Computed values

MoOF (Pmn2_1, orthorhombic) was studied in r²SCAN+U, where its volume equals 13 A^3/atom.